* amorphous HfO2 slab terminated by 6.7 F per nm², reaction HfCl4 → HfCl4* (between the inhibitors) at a full inhibitor layer of aniline (bound by aniline → aniline*; 3.3 per nm²), less one molecule per cell,, 1.19 nm² supercell, gas pressure 10 Pa: transition-state theory on r2SCAN+rVV10 (remark: not checked against measurements; a lower path may exist; from a constrained structure, not a true saddle; one patch of a glass that a learned potential made; the slab has a lower form; the top may be a constrained point on the way into the layer; with estimated vibrations) log10 of the prefactor of the reaction from the adsorbed state in s⁻¹ at 250 °C 13.1, log10 of the surface reaction rate constant relative to the adsorbed state, k in s⁻¹, T = 250 °C 6.3
* clean W(110) surface, MoCl5 adsorbed on a full inhibitor layer of octylphosphonic acid (bound by OctPO3H2 → PC8H18O3* + ½ H2; 5.4 per nm²), less one molecule per cell,, A = 1.48 nm² per cell: transition-state theory on r2SCAN+rVV10 (remark: not checked against measurements; the adsorbed precursor is ionized, so this holds only at about one per cell; the reference layer relaxed to a lower form; with estimated vibrations) Arrhenius activation energy of molecular desorption at 400 °C 1.47 eV, log10(A_des / s⁻¹) for molecular desorption at 400 °C 16.8, log10 k_des (k_des in s⁻¹) for desorption of the intact molecule at 250 °C 2.7, log10 k_des (k_des in s⁻¹) for desorption of the intact molecule at 400 °C 5.9, log10 k_des (k_des in s⁻¹) for desorption of the intact molecule at 550 °C 7.8
* a-SiO2 substrate with 4.1 Si-CH3 sites per square nanometre, tetrakis(ethylmethylamido)hafnium adsorbed, A = 1.45 nm² per cell: transition-state theory on ωB97M-V//r2SCAN+rVV10 (remark: not checked against measurements; one patch of a glass that a learned potential made; the slab may have a lower form) Arrhenius activation energy of molecular desorption at 250 °C 0.86 eV, log10 k_des (k_des in s⁻¹) for desorption of the intact molecule at 150 °C 8.8, log10 k_des (k_des in s⁻¹) for desorption of the intact molecule at 250 °C 10.8, log10 k_des (k_des in s⁻¹) for desorption of the intact molecule at 350 °C 12.2, log10 k_des (k_des in s⁻¹) for desorption of the intact molecule at 450 °C 13.1
* clean Cu(111) surface, bis(ethylcyclopentadienyl)ruthenium adsorbed on a full inhibitor layer of 1,2-ethanedithiol (bound by ethanedithiol → C2H5S2* + ½ H2; 6.1 per nm²), A = 1.48 nm² per cell: optB88-vdW//r2SCAN+rVV10 (remark: not checked against measurements) adsorption energy for molecular (undissociated) adsorption, negative if favorable -0.88 eV
* TiN(111) with NH adsorbed at full coverage in the would-be N positions of the next layer, reaction N-H* + MoF6 → N-MoF5* + HF, 0.93 nm² supercell, gas pressure 10 Pa: transition-state theory on rev-vdW-DF2//r2SCAN+rVV10 (remark: not checked against measurements) Arrhenius activation energy for desorption of the gaseous product at 250 °C 0.44 eV, log10 k in s⁻¹ for the product desorption step at 250 °C 11.3
* clean Ru(0001) surface, reaction RuO4 → RuO3* + O* at a full inhibitor layer of (dimethylamino)dimethyl(octyl)silane (bound by SiMe2(nOct)(NMe2) → SiC12H28N* + ½ H2; 1.9 per nm²), less one molecule per cell,, A = 1.57 nm² per cell: optB88-vdW//r2SCAN+rVV10 (remark: not checked against measurements; the reference layer relaxed to a lower form) transition-state energy relative to the separated reactants -4.36 eV, transition-state destabilization by the inhibitor (positive if raised), inhibited minus uninhibited surface at their respective best sites 0.20 eV